Simulation summary

tetragonal calcium metatantalate (CaTa2O6) (space group P42/mnm) was studied in PBE (remark: doubtful), where its average electron effective mass equals 2.51 mₑ.
Within PBEsol, CuPt-ordered Ga0.5Al0.5As (space group R3m) (+0.75% uniaxial strain along [0001]) is found to have an average electron effective mass of 0.06 mₑ.
Within PBEsol, monoclinic Sr2PtSeO6 (space group C2/m) (remark: doubtful) is found to have an average electron effective mass of 0.81 mₑ.
Within TPSS, hexagonal lutetium phosphate (LuPO4) (space group P6222) (on the lattice of CePO4) is found to have an average electron effective mass of 0.49 mₑ.
Within r2SCAN, monoclinic Pb3Nb2SnO9 (space group Pm) (remark: doubtful) is found to have an average electron effective mass of 1.70 mₑ.
Within SCAN, trigonal CaZn2P2 (space group P-3m1) (-1% biaxial strain in the (0001) plane) is found to have an average electron effective mass of 0.34 mₑ.
Within PW91, Sn3ZnS4 (space group P3m1) (remark: doubtful: it relaxed to a cell whose proportions differ from the given one's by over 8%) is found to have an average electron effective mass of 0.77 mₑ.
orthorhombic ordered Si0.5Ge0.5 (space group Imm2) (-0.5% biaxial strain in the (010) plane) was studied in vdW-DF2, where its average electron effective mass equals 0.26 mₑ.
Within PBE, tetragonal LiMg6AlO8 (space group P4/mmm) is found to have an average electron effective mass of 0.37 mₑ.
Within PBE, InCu7O4 (space group R-3m) (remark: doubtful: the gap is so narrow that the bands may be inverted) is found to have an average electron effective mass of 0.16 mₑ.
rhombohedral BiAlO3 (+2.4% uniaxial strain along [0001]) was studied in PW91, where its average electron effective mass equals 0.41 mₑ.
Within LDA, monoclinic SnPtS4 (space group P2/m) is found to have an average electron effective mass of 0.46 mₑ.
orthorhombic NaGe3P3 (space group Pmc21) (-3% biaxial strain in the (001) plane, other dimensions held) was studied in PBE+D3, where its average electron effective mass equals 0.37 mₑ.
Within PBEsol, orthorhombic BaPbHf2O6 (space group Pmm2) is found to have an average electron effective mass of 0.78 mₑ.
Within PBE, tetragonal Ba2ZrTiO6 (space group P4mm) is found to have an average electron effective mass of 0.65 mₑ.
trigonal Ga2CS (space group P3m1) was studied in PBEsol, where its average electron effective mass equals 0.14 mₑ.
Within PBE, La5YO9 (space group P3m1) (+2.25% shear strain between [0001] and [1-100]) (remark: doubtful) is found to have an average electron effective mass of 1.92 mₑ.
orthorhombic YSc6InN8 (space group Cmmm) (+4.5% biaxial strain in the (001) plane) was studied in vdW-DF-cx (remark: doubtful: the gap is so narrow that the bands may be inverted), where its average electron effective mass equals 0.26 mₑ.
Within LDA, Sc2TaNbO8 (space group P2) (remark: doubtful) is found to have an average electron effective mass of 1.98 mₑ.
Within r2SCAN, orthorhombic AuScF4 (space group Cmmm) is found to have an average electron effective mass of 0.74 mₑ.
Within PBE, monoclinic ordered Ge0.5Si0.5O2 (space group Cc) (+1.6% biaxial strain in the (001) plane, other dimensions held) is found to have an average electron effective mass of 0.57 mₑ.
monoclinic silica (SiO2) (space group Cc) (-4.5% uniaxial strain along [100], other dimensions held) was studied in PBE+D3, where its average electron effective mass equals 0.71 mₑ. Experiment gives SiO2 (amorphous) an electron mass of 0.5 m_e (film, tunnelling effective mass, thermally grown thin oxide, Fowler-Nordheim tunnelling).
Within PBE, monoclinic Li2TaNbO6 (space group C2) (-0.75% biaxial strain in the (001) plane) is found to have an average electron effective mass of 2.30 mₑ.
monoclinic magnesium metagermanate (MgGeO3) (space group C2/m) was studied in revPBE+D3(BJ), where its average electron effective mass equals 0.36 mₑ.
trigonal ScAlAs2 (space group P3m1) was studied in WC, where its average electron effective mass equals 0.72 mₑ.
monoclinic Cd4P6ICl (space group C2) was studied in r2SCAN, where its average electron effective mass equals 0.33 mₑ.
Within PBE, trigonal WMo2S4Se2 (space group P3m1) (+0.75% uniaxial strain along [1-100]) is found to have an average electron effective mass of 0.62 mₑ.
Within PBEsol, monoclinic Sc2GaAlO6 (space group Cm) (+3.6% biaxial strain in the (100) plane, other dimensions held) is found to have an average electron effective mass of 0.43 mₑ.
Within PBEsol, rhombohedral LaBiAl2O6 (space group R32) is found to have an average electron effective mass of 0.32 mₑ.
Within LAK, monoclinic ordered Ge0.1Si0.9 (space group Cm) (+2% uniaxial strain along [010]) is found to have an average electron effective mass of 0.30 mₑ.
Within PW91, CdZnS2 (space group P3m1) (+3% uniaxial strain along [11-20]) is found to have an average electron effective mass of 0.14 mₑ.
Within PBE, Sc2SiO5 (space group Cmc21) is found to have an average electron effective mass of 1.17 mₑ.